{"compound": "L12 NbIr3", "system": "Mo_Ir center, site fraction 1/24", "method": "DFT-r2SCAN", "substitution energy E_sub [eV]": 1.07}
{"compound": "orthorhombic magnesium silicon nitride", "system": "Y_Mg center, site fraction 1/8", "method": "PET-OMat-S+D3(BJ) (machine-learned potential)", "substitution energy E_sub [eV]": 0.09}
{"compound": "Sc4GeTe4", "space_group": "C2/m", "system": "Sb_Te center (4-fold site), site fraction 1/24", "method": "PET-OMAD-S (machine-learned potential)", "substitution energy E_sub [eV]": 1.52}
{"compound": "CaGe2O5", "space_group": "Pbam", "system": "Cd substituting for Ca, 1 in 4", "method": "DFT-PBEsol", "substitution energy E_sub [eV]": 4.69}
{"compound": "Ta4TiC5", "space_group": "R-3m", "system": "tantalum-site vanadium (site 2 of 2), site fraction 1/16", "method": "r2SCAN+SOC", "substitution energy E_sub [eV]": 0.39}
{"compound": "Sn3SeTe2", "space_group": "P-3m1", "system": "As_Se center, site fraction 1/4", "method": "DFT (LDA)", "remark": "doubtful: it includes the strain energy of another functional's geometry", "substitution energy E_sub [eV]": 0.73}
{"compound": "chalcopyrite-type zinc tin phosphide", "system": "Zr_Sn center, site fraction 1/8", "method": "DFT-HSE06", "remark": "doubtful: it includes the strain energy of another functional's geometry", "substitution energy E_sub [eV]": -0.93}
{"compound": "Y2PTe", "space_group": "R3m", "system": "La substituting for Y (3-fold site), 1 in 14", "method": "DFT-PBEsol", "substitution energy E_sub [eV]": 0.21}
{"compound": "CaCu3Ir4O12", "space_group": "Im-3", "system": "Ag_Cu center, site fraction 1/6", "method": "DFT-r2SCAN", "substitution energy E_sub [eV]": 1.45}
{"compound": "Y4SiPTe2", "space_group": "P2/m", "system": "In substituting for Si, 1 in 4", "method": "r2SCAN+SOC", "remark": "doubtful: it includes the strain energy of another functional's geometry", "substitution energy E_sub [eV]": 1.48}
{"compound": "rhombohedral antimony", "system": "Pt_Sb center, site fraction 1/32", "method": "BEEF-vdW", "remark": "doubtful: it includes the strain energy of another functional's geometry", "substitution energy E_sub [eV]": 0.25}
{"compound": "PbCdSeTe", "space_group": "R3m", "system": "S substituting for Te, 1 in 7", "method": "DFT-PBEsol", "substitution energy E_sub [eV]": -0.21}
{"compound": "Y3O", "space_group": "R-3c", "system": "F_O center, site fraction 1/8", "method": "DFT-r2SCAN", "substitution energy E_sub [eV]": 0.84}
{"compound": "chalcopyrite-type CuPN2", "system": "Te_Cu center, site fraction 1/8", "method": "DFT-r2SCAN", "substitution energy E_sub [eV]": 6.35}
{"compound": "ZrS2I2", "system": "Te_S center (site 2 of 2) in a sheet, site fraction 1/12", "method": "DFT-HSE06", "substitution energy E_sub [eV]": 0.72}
{"compound": "MgBe2Te3", "space_group": "Cc", "system": "B_Be center (site 1 of 2), site fraction 1/12", "method": "PET-OMat-S (machine-learned potential)", "substitution energy E_sub [eV]": 2.76}
{"compound": "MoAl5", "space_group": "R-3c", "system": "Cu_Mo center, site fraction 1/8", "method": "DFT-r2SCAN", "substitution energy E_sub [eV]": 2.49}
{"compound": "rock-salt HfC", "space_group": "Fm-3m", "system": "Au substituting for Hf, 1 in 16", "method": "DFT-PBEsol", "substitution energy E_sub [eV]": 7.10}
{"compound": "cristobalite-type PNO", "space_group": "I212121", "system": "Si_P center, site fraction 1/12", "method": "MACE-MPA-0+D3(BJ) (machine-learned potential)", "substitution energy E_sub [eV]": -1.28}
{"compound": "Ca5Ga3", "space_group": "Fmmm", "system": "Sr_Ca center (4-fold site), site fraction 1/20", "method": "DFT-r2SCAN", "substitution energy E_sub [eV]": 0.20}
{"compound": "La4BiAs2Se", "space_group": "P2/m", "system": "W_Bi center, site fraction 1/4", "method": "optB88-vdW", "remark": "doubtful: it includes the strain energy of another functional's geometry", "substitution energy E_sub [eV]": 6.26}
{"compound": "CaNi4Ga8", "space_group": "C2/m", "system": "Al_Ni center, site fraction 1/8", "method": "MACE-MPA-0 (machine-learned potential)", "substitution energy E_sub [eV]": 1.01}
{"compound": "Cs5AuAs2", "space_group": "R-3m", "system": "Cd_Au center, site fraction 1/4", "method": "r2SCAN+rVV10", "remark": "doubtful", "substitution energy E_sub [eV]": 1.21}
{"compound": "rhombohedral bismuth", "space_group": "R-3m", "system": "Rh_Bi center, site fraction 1/32", "method": "DFT-HSE06", "substitution energy E_sub [eV]": 0.65}